According to DFT (r2SCAN), Sc4CuAl in Cm has a magnetisation μ_0M of 0.18 T and a spin polarization of the density of states at the Fermi level of 18 %.
According to r²SCAN+rVV10, K2YUS4 in P2/m has an atomic volume of 26.1 Å³ per atom.
According to r²SCAN+rVV10, Cs2PtBr4Cl2 in I4/mmm has a magnitude of C_Q(Br) of 427 MHz, a highest nuclear quadrupole resonance frequency of bromine of 214 MHz, a principal component of the electric field gradient at the chlorine site of 26.8 ×10²¹ V/m², a Cl-site field-gradient asymmetry parameter of 0.00, a magnitude of C_Q(Cl) of 53.0 MHz and a highest nuclear quadrupole resonance frequency of chlorine of 26.5 MHz.
At the DFT (r2SCAN) level, TiTa5C4 in C2/m shows a 3d-projected electron count per Ti site in the occupied bands of 2.8, a titanium 3d band centre (filled states only, Fermi level at zero) of -3.68 eV, a 5d-projected electron count per Ta site in the occupied bands of 3.8, a tantalum 5d band centre (filled states only, Fermi level at zero) of -3.24 eV, a 2p-projected electron count per C site in the occupied bands of 3.3 and a carbon 2p band centre (filled states only, Fermi level at zero) of -4.53 eV.